{"compound": "orthorhombic ordered MgS₀.₂₅Se₀.₇₅", "space_group": "Amm2", "system": "+3.6% equibiaxial strain in (001)", "method": "HSE06", "mean atomic volume [Å³/atom]": 25.7}
{"compound": "monoclinic Li₈WSe₃O₁₆", "space_group": "P2", "method": "evGW0@PBEsol", "theoretical lowest direct band-gap energy E_dir [eV]": 5.474, "median optical transition energy E_med [eV]": 12.66}
{"compound": "triclinic CH₃N₃O₂Se", "space_group": "P1̄", "method": "PET-MAD-S 1.6+D3(BJ) (machine-learned potential)", "mean atomic volume [Å³/atom]": 11.7}
{"compound": "Pd3Pt2Fe3", "space_group": "R-3m", "system": "on the lattice of Co3Pt2Fe3", "method": "PBEsol", "net magnetic moment μ [μ_B/atom]": 1.23}